When hydrogen sulphide [P4₂nm] is calculated with rev-vdW-DF2, the calculated smallest valence-to-conduction band gap at the same k-point is 4.311 eV.